| Compound | Symmetry | System | Theory | Remark | Result |
|---|---|---|---|---|---|
| K2Mg2SbAs | Imma | - | DFT-PBEsol | - | transverse sound velocity v$_t$ of the polycrystalline aggregate 2.300 km/s; Θ$_D$ (elastic) 246.9 K |
| tetragonal CrAu$_4$ | No. 87 | - | RPBE | doubtful: it includes the strain energy of another functional's geometry | formation energy per atom -0.01 eV/atom |
| Cd4Hg2SeS5 | P3m1 | - | DFT-PBE | - | formation energy per atom -0.46 eV/atom |
| monoclinic MoSeTe | No. 6 | - | PET-OMat-S (machine-learned potential) | doubtful: it includes the strain energy of another functional's geometry | formation energy per atom -0.41 eV/atom |
| (001)-oriented orthorhombic MgHf$_2$O$_5$ surface | No. 63 | film 5.2 angstroms in thickness | DFT (LDA) | - | ionization potential 5.64 eV |
| (101)-oriented tetragonal Ni$_2$B surface | No. 140 | film 8.0 angstroms in thickness | DFT (r2SCAN) | - | DOS near E$_F$ (about ±0.2 eV) 0.585 states/eV per atom |
| HfZrS4 | - | sheet | DFT-PBE | - | ionization potential 6.33 eV |
| tetragonal InGa$_2$B$_2$P$_5$ | No. 119 | - | LAK | - | computed smallest direct gap 0.961 eV |